We ran TASK on oxygen interstitial near the heterointerface of an amorphous HfO2 film on amorphous In2O3 (2.9 Å past interface 2 into the amorphous In2O3, for q = +1 bound to 1 Hf + 2 In, for q = -2 bound to 4 In) (remark: one site in one model; shallow levels aren't counted; a stable charge may be missing; the defect moves or rebonds away from this site; a charge may be bound only by the small cell) and found that its stable charge state at the a-In2O3 VBM is 1 e and its stable charge q with the Fermi energy at the amorphous In2O3 conduction-band edge is -2 e.